Li4TiS4 (space group I-42m, No. 121) by a photovoltaic cell's simulation (drift-diffusion, with HSE06's gap and AMSET on r²SCAN's bands) -> cell efficiency under the laser at 405 nm 0.00 %
GaAsS3 (space group Cmc21, No. 36), (150) slab by r²SCAN+rVV10 (remark: perhaps lowered by a distortion) -> surface energy 0.28 J/m2
Ti10Ga3Sb3 (space group P-62m) by r²SCAN+DMFT at 600 K with a fixed double counting -> magnetic ions' share of the states at the poorer edge of the gap by DMFT, taken as 0 if there is no gap or a wide band sets it 0.00 %
KCuMg3V3O12 (space group C2/c, No. 15) by r²SCAN+U -> formation energy -2.51 eV/atom